Q: What does HSE06 give for MgCrTi(PO4)3 in R3c?
A: The calculated bandgap energy is 3.81 eV.

Task: estimate the HSE06 result for NiCuSb in F-43m.
Answer: calculated bandgap energy 0.00 eV

Task: estimate the r2SCAN result for TaMnNiPt in Pmmm.
Answer: calculated bandgap energy 0.00 eV

Q: What does HSE06 give for LiGaSi2O6 in C2/c?
A: The calculated bandgap energy is 6.52 eV.

Q: What does HSE06 give for Cr1 S6 Sc3 in R-3?
A: The calculated bandgap energy is 1.66 eV.

Task: estimate the HSE06 result for Au2 Pd3 Sr1 in P6/mmm.
Answer: calculated bandgap energy 0.00 eV

Q: What does HSE06 give for alpha-Na2S2 in P-62m?
A: The calculated bandgap energy is 1.93 eV.

Task: estimate the HSE06 result for Cs2CuPu3O12 in C2/m.
Answer: calculated bandgap energy 0.10 eV

Q: What does r2SCAN give for BaCoRuP2 in I-4m2?
A: The calculated bandgap energy is 0.00 eV.

Task: estimate the HSE06 result for Ca2 Ni1 Ru1 Si2 in P-4m2.
Answer: calculated bandgap energy 0.00 eV

Task: estimate the r2SCAN result for K4Tl3ScO8 in R-3m.
Answer: calculated bandgap energy 1.44 eV

Task: estimate the HSE06 result for Ca1 F6 Nb1 in C2.
Answer: calculated bandgap energy 2.34 eV